Computed values

- silicon (Fd3̄m, No. 227), Ti_i at the 90° Shockley partial, Burgers vector 1/6⟨112⟩, line along ⟨110⟩, glide plane (111), core structure: glide set, with the double-period reconstruction, one defect per 15.4 Å of line: r²SCAN (remark: not checked against measurements) charge transition level ε(+1/0) in the bulk, relative to the VBM 0.69 eV